DFT results

1. C10H10Ag3N3O12S2 [Pc, no. 7]: r2SCAN+rVV10 volume 10.5 Å³ per atom
2. Rb2SrNpTe4 [P2/m, no. 10]: r2SCAN+rVV10 shifted to the HSE06 gap refractive index at 589 nm at 31° to the c axis 2.37, n(589 nm) at 48° from the a axis 2.42, refractive index along the b axis at 589 nm 2.79